Calculated properties

When LaCo₂NiCu₂ intermetallic (Cccm) is calculated with WC, the mean density of states in a window of roughly ±0.4 eV centred on EF is 1.058 states/eV per atom, the DOS spin polarization near EF is -57.66 % and the maximum spin magnetic moment on a single atom is 1.279 μ_B.

When CuAl2-type Zr₂Ni (uniaxial strain ε = +1.5% along [110]) is calculated with PET-OMat-S (machine-learned potential), the elastic strain energy is 0.219 meV per atom and the uniaxial normal stress (compression negative) is 0.243 GPa.